DFT results

DFT (PBEsol) run on GaSb, interstitial Mg, in the q = +2 charge state (remark: the host's gap nearly or wholly closes in this functional) finished: spring constant along the Mg–Ga axis for each of the 4 nearest Ga atoms = 2.1 eV/Å², spring constant along the Mg–Sb axis for each of the 6 nearest Sb atoms = 1.1 eV/Å²